DFT results

Crystal	Space group	System	Functional	Remark	Stretching force constant between C and N (the nearest N among the neighbors of C and of its starting site) [eV/Å²]	Stretching force constant between C and Al (the nearest Al among the neighbors of C and of its starting site) [eV/Å²]	Stretching force constant between C and Al (the 2nd nearest Al among the neighbors of C and of its starting site) [eV/Å²]	Stretching force constant between C and Al (the 3rd to 4th nearest Al among the neighbors of C and of its starting site) [eV/Å²]	Stretching force constant between C and Al (the 5th nearest Al among the neighbors of C and of its starting site) [eV/Å²]
wurtzite AlN	P63mc	C on N's site, charge +5, C relaxed off the site, like an interstitial beside a vacancy	hybrid DFT (HSE06)	the force constants are rough	92.7	8.2	3.4	-0.2	0.2